When the (010) surface of InGaPAs [Cm] (10.3 Å film) is calculated with GGA-PBE, the surface energy is 0.43 J/m2. We ran PET-OMat-S (machine-learned potential) on the rhombohedral Bi(10-11) surface [R-3m] (t_film = 7.5 Å) and found that its surface energy is 0.25 J/m2. When Bi (phase not stated) is measured, the mean surface energy is 0.55 J/m² (523 K). We ran PET-MAD-S 1.6 (machine-learned potential) on the (010) surface of HfTa2NbO8 [Imm2] (3.5 Å film) and found that its surface energy is 1.44 J/m2. When the brookite TiO2(010) surface [Pbca] (t_film = 9.3 Å) is calculated with LDA, the surface energy is 1.33 J/m2. Experimentally, TiO2 (brookite, Pbca) has a mean surface energy of 1 J/m² (calorimetry). We ran LDA on the beta-RuP4(001) surface [P-1] (t_film = 18.8 Å) (remark: doubtful: it includes the strain energy of another functional's geometry) and found that its surface energy is 1.88 J/m2. We ran EAM (force field) on the (010) surface of W4Ag [Fmmm] (8.9 Å film) and found that its surface energy is 2.13 J/m2. When the GeSi2N4(001) surface [P21/m] (t_film = 13.6 Å) is calculated with GGA-PBEsol, the surface energy is 2.06 J/m2. When the RbBSe3(001) surface [P21/c] (t_film = 8.9 Å) is calculated with r²SCAN, the surface energy is 0.25 J/m2. We ran MEAM (force field) on the (11-20) surface of MnFe3 [R-3m] (4.8 Å film) and found that its surface energy is 2.10 J/m2. We ran PET-OMAD-S (machine-learned potential) on the (010) surface of orthorhombic PtSi [Pnma] (3.6 Å film) and found that its surface energy is 1.41 J/m2. When the 1H-CaAlSi(11-20) surface (t_film = 6.3 Å) is calculated with GGA-PBEsol, the surface energy is 1.14 J/m2. We ran MACE-MPA-0 (machine-learned potential) on the intermetallic TaMo5(010) surface [Cmmm] (t_film = 13.5 Å) and found that its surface energy is 2.92 J/m2. When the intermetallic Pd3Fe(100) surface [Pmmn] (t_film = 6.7 Å) is calculated with GGA-PBE, the surface energy is 1.45 J/m2. We ran EAM (force field) on the (001) surface of AlCu [Pmmn] (20.7 Å film) and found that its surface energy is 1.19 J/m2. When the intermetallic CoCu(11-20) surface [P-6m2] (t_film = 4.9 Å) is calculated with GGA-PBEsol, the surface energy is 2.32 J/m2. When a (100) slab of AlVO4 (aluminum vanadium oxide) [I-4m2] (t_film = 5.5 Å) is calculated with GGA-PBEsol, the surface energy is 0.80 J/m2. We ran GGA-PBE on the ordered TiGe0.5Si1.5(100) surface [C2] (t_film = 8.5 Å) and found that its surface energy is 1.67 J/m2. When the rock-salt BaO(001) surface [Fm-3m] (t_film = 5.5 Å) is calculated with SevenNet-l3i5 (machine-learned potential), the surface energy is 0.24 J/m2. When the intermetallic MoIr(11-20) surface [P-6m2] (t_film = 5.5 Å) is calculated with LDA, the surface energy is 3.44 J/m2. When a (110) slab of LaIrP (lanthanum iridium phosphide) [I41md] (t_film = 4.4 Å) is calculated with r²SCAN (remark: doubtful: it includes the strain energy of another functional's geometry), the surface energy is 1.13 J/m2. When the (11-20) surface of MnZnTe2 [R3m] (6.5 Å film) is calculated with PET-OMat-S (machine-learned potential) (remark: not the ground state), the surface energy is 0.29 J/m2. We ran GGA-PBEsol on the wolframite-type ScTaO4(001) surface [P2/c] (t_film = 7.7 Å) (remark: doubtful: it includes the strain energy of another functional's geometry) and found that its surface energy is 1.50 J/m2. We ran RPBE on the (110) surface of α-CsCl [Pm-3m] (11.2 Å film) (remark: doubtful: it includes the strain energy of another functional's geometry) and found that its surface energy is 0.07 J/m2. We ran LDA on the ordered PdSi0.5Ge0.5(010) surface [Pmc21] (t_film = 18.5 Å) (remark: doubtful: it includes the strain energy of another functional's geometry) and found that its surface energy is 1.95 J/m2. We ran GGA-PBEsol on the CrB-type MoB(001) surface (t_film = 7.7 Å) and found that its surface energy is 3.83 J/m2. When a (100) slab of Sc3In2GaN6 (scandium indium gallium nitride) [C2/m] (t_film = 14.5 Å) is calculated with r²SCAN, the surface energy is 2.04 J/m2. When the intermetallic TiCuAl2(100) surface [Imm2] (t_film = 8.2 Å) is calculated with EAM (force field), the surface energy is 1.36 J/m2. When the B20 NiSi(001) surface (t_film = 6.8 Å) is calculated with r²SCAN (remark: doubtful: it includes the strain energy of another functional's geometry), the surface energy is 1.03 J/m2. When the Mo(001) surface [Im-3m] (t_film = 9.5 Å) is calculated with PET-MAD-S 1.6 (machine-learned potential), the surface energy is 3.36 J/m2. Experiment gives Mo (Im-3m) a mean surface energy of 2.6 J/m². We ran PET-MAD-S 1.6 (machine-learned potential) on the (010) surface of Sc2InN3 [Immm] (4.6 Å film) and found that its surface energy is 1.18 J/m2. When the (11-20) surface of CoNiAs2 [P-3m1] (7.2 Å film) is calculated with SevenNet-l3i5 (machine-learned potential), the surface energy is 0.98 J/m2. When the SnGeSb2Te5(010) surface [Cm] (t_film = 12.4 Å) is calculated with GGA-PBEsol (remark: doubtful: it includes the strain energy of another functional's geometry), the surface energy is 0.27 J/m2.